GaSe, isolated sheet, -1% biaxial strain in its plane by DFT (LDA) => E_vac − E_CBM 3.69 eV
SrH₄O₃ [Pmc2₁], +0.8% biaxial strain in the (100) plane by HSE06@PBE => calculated lowest direct bandgap 6.271 eV
SiZrCrN₃ [P3m1] by DFT-PBE => net spin moment 0.00 μB per atom
BaPd₂As₂ [C2/m] by RPBE => cell volume per atom 22.8 Å³ per atom
HfTiGeSi₃ [C2], -0.8% biaxial strain in the (010) plane by DFT-PBE => longest Ge–X distance (X = first-shell neighbor) 3.339 angstrom, lattice strain Δd/d0 of the (010) planes 0.206 %
MnP₃O₉ [Cc] by PBE+U => net spin moment 0.31 μB per atom
CdSrCrBiSe₆ [F-43m] by SevenNet-l3i5 (machine-learned potential) => E_f -0.30 eV atom⁻¹
HgInAlTe₄ [I-4] by PBEsol+D3(BJ) (remark: doubtful: it includes the strain energy of another functional's geometry) => E_f -0.23 eV atom⁻¹